First-principles data

Formula & Symmetry & Case & Functional & Remark & Result \\
\hline
Ga$_3$Sn & - & (010) film, approximately 8 Å thick, indexed in the unit cell of the ordered structure & revPBE+D3(BJ) & doubtful & density of states within about 0.2 eV of the Fermi energy 0.242 states/eV per atom \\
BaSrMn$_2$O$_6$ & P6$_3$/mmc & - & WC & not the ground state; doubtful: it includes the strain energy of another functional's geometry & formation energy per atom -2.3 eV per atom \\
HfSn$_3$Se$_2$S$_6$ & C2/m & - & r2SCAN+D3(BJ) & - & mean separation ⟨d⟩ between tin and its 6 closest neighbors 2.603 Å; mean separation ⟨d⟩ between hafnium and its 6 closest neighbors 2.604 Å \\
LuScNi2Sb2 & R3m & neutral Lu vacancy, 24-atom cell, from the pure elements & MACE-MPA-0 (machine-learned potential) & - & defect formation energy 3.4 eV \\
Bi$_4$ZnCdS$_8$ & I$\bar{4}$ & - & PBE+D3(BJ) & doubtful & conduction-band effective mass 0.24 m₀ \\
HfSnS$_4$ & I$\bar{4}$ & Ga substitutional on Sn, substituted fraction x = 1/5 & PBE & doubtful & mean distance between the dopant and its 4 nearest neighbours 2.317 Å \\
ordered Ge$_{0.25}$Si$_{0.75}$ & Amm2 & neutral Ge on the Si site (next to 4 Si), +0.75% biaxial (11$\bar{2}$0) strain, 32-atom supercell, Si-rich conditions & PET-MAD-S 1.6 (machine-learned potential) & - & defect formation energy -0.1 eV \\
KMo$_3$Te$_3$ (0001) & P6$_3$/m & film 11.4 angstroms in thickness & PBE & - & WF 4.2 eV \\
Sc$_2$AlN$_3$ & Immm & - & PET-OMat-S (machine-learned potential) & - & formation energy per atom -1.6 eV per atom \\
LiLaCdP$_2$ & Pmmm & - & r2SCAN & - & density of states within about 0.4 eV of the Fermi energy 0.266 states/eV per atom \\
hafnium indium carbide MAX phase & P6$_3$/mmc & B substitutional on C, with 12.5% boron & LDA & - & density of states within about 0.4 eV of the Fermi energy 0.307 states/eV per atom \\
Sc4InN5 & C2/m & (100) surface, 4.6 Å film & PBEsol & - & average nearest-neighbor distance ⟨d$_{NN}$⟩ 1.999 Å; film thickness t from the outermost nuclear positions 3.231 Å; separation of the closest pair of atoms 1.963 Å \\
HfSnGeSi$_3$N$_8$ & Pm & - & vdW-DF & - & conduction-band effective mass 0.39 m₀ \\
YSc$_3$B$_8$ & P6/mmm & neutral Sc vacancy defect, supercell size: 24 atoms & LDA & - & density of states within about 0.4 eV of the Fermi energy 0.289 states/eV per atom \\
defect chalcopyrite zinc gallium telluride & - & - & PBE & - & average volume per atom 32 Å3/atom \\
titanium orthosilicate (TiSiO$_4$) & C2/m & neutral O vacancy defect (next to 3 Si), 36-atom supercell, elemental reference states & PBEsol & - & defect formation energy 3.8 eV \\